Q: What does DD-r²SCAN give for a vacancy–Be defect pair (V_O–Be_Ga) in beta-Ga2O3 (Ga site with 4 O neighbours at a mean 1.84 Å and O site with 3 Ga neighbours at a mean 1.91 Å, magnetic moment 1 μ_B at q = 0 and 0 μ_B at q = -1, metastable configuration at q = -1) (remark: one charge is never the lowest (negative U); the host also self-traps holes; from an extrapolated curve; such barriers missed their lab check, and real ones can be far lower)?
A: The Marcus barrier height for hole trapping at the defect with charge -1 is 1.22 eV.

Task: estimate the r²SCAN+rVV10//rev-vdW-DF2 result for the reaction Al(Me-amd)(C2H5)* → Al(C2H5)* + Me-amd* on Al/Cu-terminated θ-CuAl2(101) (Me-amd: N,N'-dimethylacetamidinate) (remark: this method puts whole depositions too far uphill).
Answer: surface reaction energy ΔE, each adsorbate in its own cell 0.34 eV

Task: estimate the ωB97M-V/SMD//B3LYP-D4 result for the second transition structure for Zr-N bond cleavage by HCl in aqueous solution, ZrF3-NH2 cluster for the oxidised surface of a nitride of Zr (3 further explicit waters, etchant at 1 mol/L, its parts already together, a path on which the metal first binds the new group; at this point: Zr-N breaks and H transfer).
Answer: WBI of the Zr–N bond to the leaving group 0.10, charge of the central Zr in Knizia's intrinsic atomic orbital scheme 1.77 e and IAO-derived partial atomic charge on the N being displaced -0.85 e

Task: estimate the DFT (r2SCAN) result for a vacancy–Ga defect pair (V_As–Ga_As) in zincblende AsGa [#216] (net spin moment: 0 μB for charge +1, 1 μB for charge 0, metastable defect configuration for charge 0) (remark: such energies were too low in their lab check).
Answer: photon energy of vertical emission on electron capture at charge +1, if radiative 0.08 eV, vertical electron photoionization energy of the defect in charge state 0 0.95 eV and optical ionization energy (vertical) for hole detrapping from charge +1 0.88 eV

Q: What does LDA + Kubo-Greenwood on PBEsol geometries give for randomly distributed substitutional Zn on Ir sites in Ir [#225] (12.0 defects per 100 lattice sites, static lattice, directionally averaged)?
A: The electrical resistivity in the T → 0 limit is 48.2 micro-ohm cm and the ρ_res/c (c = defect concentration) is 4.0 μΩ cm per % of sites.

Q: What does LAK with a full core hole on r²SCAN geometries give for an O atom (neighbours Ga at 1.93 Å (which has 4 O), In at 2.17 Å (5 O), In at 2.25 Å (5 O), In at 2.37 Å (6 O)) in a-InGaO (In:Ga = 1:2) (pristine, quenched model 4, 1 eV broadening, energies calibrated against the measured ZnO peak) (remark: such values missed their lab check; a learned potential made the glass)?
A: The O K-edge absorption onset at a cross section of 0.25 Mb is 532.20 eV, the centre of gravity of the oxygen K-edge X-ray absorption spectrum over 528–548 eV is 538.10 eV, the location of the 1st of 3 maxima in the O K-edge absorption cross-section is 533.5 eV, the position of the 2nd of 3 oxygen K-edge absorption peaks is 536.5 eV and the O K-edge photoabsorption peak location (no. 3 of 3) is 538.4 eV.

Task: estimate the DFT (r2SCAN) result for an O atom (bonded to 1 Ga and 2 Zn; 3.74 Å from the defect) at interstitial H (charge -1; as a hydroxyl; nearest metals Ga at 2.4 Å, Zn at 2.4 Å, Zn at 2.8 Å, Zn at 3.0 Å and Zn at 3.1 Å) in a-GaZnO (Ga:Zn = 1:5) (remark: such values missed their lab check; a learned potential made the glass; metals trap two of the electrons, and in HSE06 such forms are almost never as stable as charge +1; includes a lasting rearrangement of the glass).
Answer: ¹⁷O QCC (C_Q) 5.45 MHz and EFG asymmetry parameter η 0.63

Task: estimate the hybrid DFT (HSE06) result for a Ta substitutional on Sc in cubic O3Sc2 [#206] (Wyckoff position 24d, coordinated by 6 O at an average distance of 2.12 Å).
Answer: most positive thermodynamically stable charge state 2 e

Task: estimate the RPBE at r²SCAN's lattice result for a vacancy–N defect pair (V_In–N_O) in GaInO4Zn [#10] (ordered rows of Ga and Zn, defect charge +1, C1 point symmetry) (remark: the defect has a further local mode, which wasn't calculated).
Answer: mean N–O distance (defect N to 2 O neighbours) 1.394 Å

Q: What does rev-vdW-DF2 give for an ordered monolayer of the silanetriol C11H27NO3Si (O-H* + R-Si(OH)3 → O-Si(OH)2R* + H2O, R = 11-aminoundecyl) on (0001)-oriented alpha-quartz SiO2 substrate with 9.7 geminal surface hydroxyls per nm² (3.25 molecules/nm², 2 per cell) (remark: this kind of calculation missed its lab check; the silanes aren't cross-linked)?
A: The z_max(molecules) − z_max(uncoated surface), excluding H atoms is 11.2 Å.

Task: estimate the hybrid DFT (HSE06) result for a Hf–Hf defect pair (Hf_Al–Hf_Al) in alpha-Al2O3 [#167] (charge +1, spin 1/2, about D3 symmetry, nucleus: O with 4 Al at 1.87 to 1.98 Å, 3.59 Å from the atom with the most spin, mean of 3 alike).
Answer: isotropic hyperfine interaction with the oxygen-17 nucleus -1.14 MHz, anisotropic ¹⁷O hyperfine coupling constant b (A∥ = a + 2b) -0.21 MHz, quadrupolar coupling constant χ of oxygen-17 2.34 MHz, EFG asymmetry parameter η 0.76 and local spin population from Voronoi analysis 0.000 electrons

Task: estimate the r²SCAN ΔSCF result for a Zn atom (neighbours O at 2.04, 2.07, 2.09, 2.12 and 2.12 Å; nearest metal Zn at 2.99 Å) in a-InZnO (In:Zn = 1:3) (non-defective cell, melt-quench realization 7) (remark: not checked against measurements; a learned potential made the glass).
Answer: Zn 2p chemical shift in binding energy, referenced to the average of all Zn sites in the defect-free film -0.03 eV

Task: estimate the HSE06-D3(BJ)//r²SCAN+rVV10 result for the etch step (*Ge)2(*SiCl)GeCl → (*Ge)2GeCl2 + *Si (Cl moving from its neighbour; once the site has reacted with 1 Cl2) on bare p(2×2)-reconstructed Si0.5Ge0.5(100) with buckled dimers (supercell cross-section 1.22 nm²) (remark: r2SCAN+rVV10 missed its lab check on barriers; one random arrangement of the alloy; other bonds change too; the product isn't quite the equation's).
Answer: ΔE‡_rev 1.70 eV

Q: What does r²SCAN+rVV10 on rev-vdW-DF2 geometries give for an ordered monolayer of the phosphonic acid C6H2F5O3P (R-PO(OH)2 → RPO3H* + ½ H2, R = pentafluorophenyl) on bare Ru(0001) (3.97 molecules per nm², 2 per cell) (remark: not checked against measurements)?
A: The monolayer formation energy per molecule from the uncoated substrate and the vapor (negative values favorable) is -2.93 eV and the work function of the unfunctionalized surface is 5.17 eV.

Task: estimate the ωB97M-V//ωB97X-D3(BJ) result for gaseous V(tBu)Cl3 (name: (tert-butyl)trichlorovanadium).
Answer: E(cation, rearranged minimum) − E(cation, neutral geometry) -0.76 eV and E_anion(relaxed) − E_anion(vertical attachment) for an anion that rearranges -0.65 eV

Task: estimate the DFT (r2SCAN) result for a Zn substitutional on Ti in anatase O2Ti (total magnetization (μB): 1 for q = +1, 0 for q = 0) (remark: the same atoms are lower as another defect; such energies were too low in their lab check).
Answer: photon energy of vertical emission on electron capture at charge +1, if radiative 1.11 eV

Task: estimate the r²SCAN+rVV10//rev-vdW-DF2 result for the reaction (Cp)* → cyclo[CCHCHCHCH]* + H* on Si-terminated hexagonal MoSi2(10-11) (remark: the same calculation in rev-vdW-DF2 missed its lab check).
Answer: Ea from the adsorbed reactant 1.24 eV

Q: What does DFT (r2SCAN) give for an In atom (bonded to 7 O; 3.69 Å from the defect) at an O vacancy (charge 0; the missing O was bonded to 1 In and 2 Ga; nearest metals Ga at 1.1 Å, Ga at 1.7 Å, In at 2.6 Å, In at 3.0 Å and Zn at 3.3 Å) in amorphous In-Ga-Zn-O (In:Ga:Zn = 2:1:1) (remark: not checked against measurements; a learned potential made the glass; with the core hole its sign may differ)?
A: The initial-state ΔBE(In 1s) vs. the In mean in the defect-free film is 0.13 eV and the defect-induced initial-state shift in the In 1s binding energy of the same atom is -0.01 eV.

Q: What does ωB97M-V/C-PCM//B3LYP-D4 give for aq. H2O2 oxidation of Ga(OH)2(H2O)-PH2 (Ga-P bond, GaP cluster model) (multi-step oxidation in 1 M etchant, no added explicit water molecules) (remark: this method missed its lab check; B3LYP-D4 and ωB97M-V disagree, so the saddle may be misplaced; probably too high, as this functional overestimates saddles with a long O-O bond; the metal has fewer neighbors than in many solids, so may react far more easily than its film; the metal may hold too few waters; ωB97M-V's barriers on metals are below measured ones)?
A: The overall free-energy barrier ΔG‡ (25 °C, largest climb from the reactants or any earlier minimum) is 93.2 kJ/mol and the log₁₀(k_TST/s⁻¹) per bond (25 °C, [etchant] = 1 M) is -3.5.

Q: What does optB88-vdW//rev-vdW-DF2 give for the elementary step Rh(acac)(CO)2* → Rh(CH3C(O)CHC(CH2)O)(CO)2* + H* on CO-precovered Rh(211) (7.3 CO/nm²) (1.78 nm² cell, acac: acetylacetonate) (remark: the same calculation in rev-vdW-DF2 missed its lab check on clean surfaces' barriers; the barrier may be too high, as the path starts above the reactants' lowest state; it binds differently on the clean surface)?
A: The ΔEa,app (covered − clean), with gas-phase reference states is 1.78 eV.

Task: estimate the DD-PBE0 on HSE06 geometries result for a vacancy–Mo defect pair (V_In–Mo_In) in bixbyite In2O3 (charge +1, spin 1/2, on the In site with 6 O at a mean 2.18 Å and the In site with 6 O at a mean 2.19 Å, about C1 symmetry, nucleus: O with 3 In at 2.16 to 2.30 Å, with the most spin) (remark: this charge is never the stable one).
Answer: isotropic hyperfine interaction with the oxygen-17 nucleus -43.0 MHz, anisotropic ¹⁷O hyperfine coupling constant b (A∥ = a + 2b) -128 MHz, quadrupolar coupling constant χ of oxygen-17 -14.2 MHz and local spin population from Voronoi analysis 0.884 electrons

Q: What does LAK on r²SCAN geometries give for a Ga atom (bonded to 6 O at 1.92 to 2.33 Å) in amorphous In-Ga-Zn-O (In:Ga:Zn = 3:1:1) (non-defective cell, melt-quench realization 8) (remark: such values missed their lab check; a learned potential made the glass)?
A: The ⁷¹Ga quadrupole coupling constant (C_Q) is 17.0 MHz.

Q: What does hybrid DFT (HSE06) give for Ca on Ga's site next to a vacancy of N in wurtzite GaN [P63mc] (charge +1, spin 1/2, about Cs symmetry, nucleus: Ga with 3 N at 1.88 to 1.90 Å, with the most spin, mean of 2 alike) (remark: the isotropic part lacks core polarization)?
A: The smallest-magnitude principal value of the ⁶⁹Ga hyperfine tensor is 71.3 MHz, the intermediate-magnitude principal value of the ⁶⁹Ga hyperfine tensor is 71.8 MHz and the ⁶⁹Ga principal hyperfine coupling constant (largest in magnitude) is 176 MHz.

Q: What does HSE06+D3(BJ)//r²SCAN+rVV10 give for a 2-atom Fe cluster on monolayer MoSe2 (lowest form found, unreacted with the surface) (remark: the same calculation in r2SCAN+rVV10 missed its lab check; rests on an intact structure that is metastable against reacting with the surface)?
A: The binding energy per atom relative to isolated adatoms (positive = bound) is 0.32 eV, the dissociation energy for loss of one atom as an isolated adatom is 0.64 eV and the per-atom atomization energy of the supported cluster, to free atoms and the bare surface is 1.20 eV.